{"compound": "tetragonal AgInSe2(101) on tetragonal XeF2(101)", "method": "r2SCAN+rVV10 with HSE06 band edges", "valence band offset (film relative to the substrate) [eV]": 2.63, "conduction band offset (film relative to the substrate) [eV]": -0.366}
{"compound": "P6/mmm YSi2(10-10) on F-43m BeSe(110)", "method": "r2SCAN+rVV10", "shortest distance across the interface [Å]": 2.21, "dipole potential step across the interface [eV]": -0.282}
{"compound": "film of hexagonal Cd(0001) on cubic HfO2(111)", "method": "r2SCAN+rVV10", "shortest distance across the interface [Å]": 2.59, "dipole potential step across the interface [eV]": 0.340}
{"compound": "rhombohedral PdCoO2(0001) on cubic Si(100), coincidence cell 3", "method": "r2SCAN+rVV10 with HSE06 band edges", "remark": "this method failed a lab check: a barrier's change between two metals on one substrate", "electron Schottky barrier [eV]": 0.638, "hole Schottky barrier [eV]": 0.478}
{"compound": "ScOBr/SnS2 vdW heterojunction", "method": "r2SCAN+rVV10 with HSE06 band edges", "conduction band offset (top layer relative to the bottom layer) [eV]": 1.65}
{"compound": "CaPbF4", "space_group": "P4/mmm", "method": "r2SCAN", "net spin moment [μB per atom]": 0.00}
{"compound": "film of α-Ga(001) on hexagonal Na3P(0001)", "method": "r2SCAN+rVV10", "remark": "this method failed a lab check: work of separation", "work of separation [J m-2]": 1.17}
{"compound": "film of hexagonal Tm(0001) on cubic HoTe(100)", "method": "r2SCAN+rVV10", "work of separation [J m-2]": 1.75, "shortest distance across the interface [Å]": 3.06, "contact potential across the interface [eV]": 0.0674}
{"compound": "tetragonal Ca3BN3(110) on rhombohedral ZnSnF6(01-12)", "method": "r2SCAN+rVV10 with HSE06 band edges", "valence band offset (film relative to the substrate) [eV]": 5.99, "conduction band offset (film relative to the substrate) [eV]": 0.954}
{"compound": "P63/mmc CrSb(10-10) on Fm-3m TaN(100)", "method": "r2SCAN+rVV10", "work of separation [J m-2]": 1.40, "shortest distance across the interface [Å]": 2.84, "contact potential across the interface [eV]": 1.84}
{"compound": "Cu on Ga2AsP(110)", "method": "r2SCAN", "energy per unit interface area [J m-2]": 1.10}
{"compound": "film of face-centered cubic Al(111) on Cu3Au-type HfIr3(111)", "method": "r2SCAN+rVV10", "work of separation [J m-2]": 4.99, "shortest distance across the interface [Å]": 2.51, "contact potential across the interface [eV]": -0.881}
{"compound": "rhombohedral YOF(0001) on cubic SrTiO3(100)", "method": "r2SCAN+rVV10 with HSE06 band edges", "valence band offset (film relative to the substrate) [eV]": -0.509, "conduction band offset (film relative to the substrate) [eV]": 2.81}
{"compound": "tetragonal NbP(001) on orthorhombic Si2N2O(110)", "method": "r2SCAN+rVV10 with HSE06 band edges", "remark": "this method failed a lab check: a barrier's change between two metals on one substrate", "electron Schottky barrier [eV]": 3.53, "hole Schottky barrier [eV]": 3.12}
{"compound": "cubic LiBr(100) on β-ZrMo2O8(001)", "method": "r2SCAN+rVV10 with HSE06 band edges", "valence band offset (film relative to the substrate) [eV]": 1.64, "conduction band offset (film relative to the substrate) [eV]": 3.45}
{"compound": "cubic TiN(100) on C-type Lu2Si2O7(010)", "method": "r2SCAN+rVV10 with HSE06 band edges", "remark": "this method failed a lab check: a barrier's change between two metals on one substrate", "electron Schottky barrier [eV]": 2.42, "hole Schottky barrier [eV]": 4.31}
{"compound": "film of face-centered cubic Pt(110) on monoclinic BiVO4(11-1)", "method": "r2SCAN+rVV10", "remark": "this method failed a lab check: work of separation", "work of separation [J m-2]": 1.25}
{"compound": "film of orthorhombic ScGe(111) on orthorhombic Bi2TeO6(010)", "method": "r2SCAN+rVV10", "remark": "this method failed a lab check: work of separation", "work of separation [J m-2]": 3.47}
{"compound": "P42/mbc PdSe(110) on P42/mnm MgF2(110)", "method": "r2SCAN+rVV10", "work of separation [J m-2]": 0.174, "shortest distance across the interface [Å]": 2.80, "dipole potential step across the interface [eV]": -0.426}
{"compound": "orthorhombic MoO3(100) on cubic InP(100)", "method": "r2SCAN+rVV10 with HSE06 band edges", "valence band offset (film relative to the substrate) [eV]": -0.980, "conduction band offset (film relative to the substrate) [eV]": 0.841}
{"compound": "film of D03 LaMg3(110) on cubic TaN(100)", "method": "r2SCAN+rVV10", "work of separation [J m-2]": 2.14, "shortest distance across the interface [Å]": 2.16, "contact potential across the interface [eV]": 0.688}
{"compound": "In(101)/CaF2(110) stack", "method": "r2SCAN+rVV10", "film–substrate separation [Å]": 2.85}
{"compound": "film of monoclinic Pt6Si5(001) on body-centered cubic W(110)", "method": "r2SCAN+rVV10", "work of separation [J m-2]": 4.47, "shortest distance across the interface [Å]": 2.57, "contact potential across the interface [eV]": 0.243}
{"compound": "cubic GaSb(110) on cubic Y2Ti2O7(110)", "method": "r2SCAN+rVV10 with HSE06 band edges", "valence band offset (film relative to the substrate) [eV]": 3.99, "conduction band offset (film relative to the substrate) [eV]": 0.101}
{"compound": "Pa-3 FeS2(100) on Fd-3m Si(100)", "method": "r2SCAN+rVV10", "work of separation [J m-2]": 1.57, "shortest distance across the interface [Å]": 2.35, "dipole potential step across the interface [eV]": -0.0333}
{"compound": "film of bct In(001) on tetragonal Ir3Si(001)", "method": "r2SCAN+rVV10", "work of separation [J m-2]": 3.42, "shortest distance across the interface [Å]": 2.72, "contact potential across the interface [eV]": -1.35}
{"compound": "PdSe2 on WSSe", "method": "r2SCAN+rVV10", "interlayer binding energy [meV/Å^2]": 16.0, "interfacial distance [Å]": 3.39, "interlayer dipole step [eV]": 0.0664}
{"compound": "film of hexagonal La(0001) on cubic BaS(100)", "method": "r2SCAN+rVV10", "shortest distance across the interface [Å]": 2.91, "dipole potential step across the interface [eV]": 1.27}
{"compound": "film of hexagonal ScB2(10-11) on 413 MAX phase AlTi4N3(0001)", "method": "r2SCAN+rVV10", "work of separation [J m-2]": 3.84, "shortest distance across the interface [Å]": 2.17, "contact potential across the interface [eV]": -1.08}
{"compound": "body-centered cubic Ag3PO4(110) on cubic InP(110)", "method": "r2SCAN+rVV10 with HSE06 band edges", "valence band offset (film relative to the substrate) [eV]": -0.353, "conduction band offset (film relative to the substrate) [eV]": 0.0344}
{"compound": "film of rhombohedral InGaZnO4(11-20) on orthorhombic RuAs2(010)", "method": "r2SCAN+rVV10", "work of separation [J m-2]": 1.07, "shortest distance across the interface [Å]": 1.77, "dipole potential step across the interface [eV]": -0.581}
{"compound": "R-3m RbLuSe2(10-11) on R-3m NaHF2(01-12)", "method": "r2SCAN+rVV10 with HSE06 band edges", "valence band offset (film relative to the substrate) [eV]": 5.24, "conduction band offset (film relative to the substrate) [eV]": -1.51}